{"formula": "BaZn2As2", "case": "film with its surfaces parallel to the (101) planes, ca. 12 Å thick, in the ordered crystal's own setting", "xc": "r²SCAN", "ionization energy [eV]": 4.62}
{"formula": "orthorhombic TiNbP2", "sg": "Imm2", "case": "(100) slab, 9.9-Å-thick slab", "xc": "rev-vdW-DF2", "density of states within about 0.2 eV of the Fermi level [states/eV per atom]": 0.824}